Calculated properties

* Ta6Te5 (Cmcm): rev-vdW-DF2 volume 27.3 Å³/atom